First-principles data

[HSE06 on r2SCAN geometries] a-InGaZnO4 cooled at a rate of 3 × 10¹² K/s, O atom (neighbours Ga at 1.97 Å (which has 5 O), In at 2.14 Å (4 O), In at 2.24 Å (6 O), In at 2.42 Å (5 O); 4.18 Å from the defect) at an O vacancy holding one H (charge 0; as H on metal; the missing O was bonded to 2 In, 1 Ga and 1 Zn; nearest metals In at 1.6 Å, Ga at 2.3 Å, Zn at 2.3 Å, In at 2.4 Å and Ga at 3.4 Å) (remark: a learned potential made the glass; it may ionize in a larger cell; this form is never the stable one in HSE06): s-orbital spin population in the atom's PAW sphere = 0.005 electrons, l = 1 projected spin population in the atom's PAW augmentation sphere = 0.046 electrons